{"compound": "Hf2Ta3", "space_group": "C2/m", "system": "(100) surface, 13.8 Å film", "method": "rev-vdW-DF2", "work function [eV]": 3.54}